Computed values

Calculations on Al2O7SiSr2 (space group P21) (at 300 K) with r2SCAN yield a 50% thermal conductivity accumulation frequency of 57 1/cm and a 90% thermal conductivity accumulation frequency of 252 1/cm.

Calculations on Cl2FTb (space group C2/c) (at 300 K) with r2SCAN yield a 50% thermal conductivity accumulation frequency of 55 1/cm and a 90% thermal conductivity accumulation frequency of 184 1/cm.

Calculations on AsFeP (space group P21/c) (at 600 K) with r2SCAN yield a 50% thermal conductivity accumulation frequency of 112 1/cm and a 90% thermal conductivity accumulation frequency of 227 1/cm.

Calculations on InS3Si (space group P-31m) (at 300 K) with r2SCAN+rVV10 yield a 50% thermal conductivity accumulation frequency of 37 1/cm and a 90% thermal conductivity accumulation frequency of 81 1/cm.

With r2SCAN, we obtain for thiospinel Cr2MnS4 (at 600 K) a 50% thermal conductivity accumulation frequency of 63 1/cm and a 90% thermal conductivity accumulation frequency of 162 1/cm.

Calculations on CdCu2Se2SnTe2 (space group Fmm2) (at 300 K) with r2SCAN+rVV10 yield a 50% thermal conductivity accumulation frequency of 27 1/cm and a 90% thermal conductivity accumulation frequency of 65 1/cm.

With r2SCAN, we obtain for Gd2SiO5 (space group P21/c) (at 300 K) a 50% thermal conductivity accumulation frequency of 51 1/cm and a 90% thermal conductivity accumulation frequency of 288 1/cm.

With r2SCAN+rVV10, we obtain for Ba2S3 (barium sulfide) (space group I41md) (at 300 K) a 50% thermal conductivity accumulation frequency of 38 1/cm and a 90% thermal conductivity accumulation frequency of 116 1/cm.

Calculations on CuGaGeTe4 (space group I-4) (at 300 K) with r2SCAN+rVV10 yield a 50% thermal conductivity accumulation frequency of 36 1/cm and a 90% thermal conductivity accumulation frequency of 68 1/cm.

With r2SCAN, we obtain for B2Ho2Na2O10Te (space group P21/c) (at 300 K) a 50% thermal conductivity accumulation frequency of 55 1/cm and a 90% thermal conductivity accumulation frequency of 136 1/cm.

Calculations on Y3In3ZrTe8 (space group R-3m) (at 300 K) with r2SCAN+rVV10 yield a 50% thermal conductivity accumulation frequency of 34 1/cm and a 90% thermal conductivity accumulation frequency of 136 1/cm.

With r2SCAN, we obtain for LiBC (space group P63/mmc) (at 600 K) a 50% thermal conductivity accumulation frequency of 460 1/cm and a 90% thermal conductivity accumulation frequency of 899 1/cm.